r2SCAN run on La5Y3O12 (I212121) (remark: signs depend on the cell's orientation) finished: r41 (ionic) = 0.31 pm/V, r52 (ionic) = 0.21 pm/V, r63 (ionic) = 0.10 pm/V